First-principles data

Ba2Zn3In4Ga in P-4m2, tetragonal; DFT (r2SCAN); real permittivity ε′ at 633 nm: -4.1; imaginary relative permittivity (2nk) at 633 nm: 18
CaRuF5 in P21/c, monoclinic; hybrid DFT (HSE06); size of the largest magnetic moment inside any ruthenium atomic sphere: 0.64 μ_B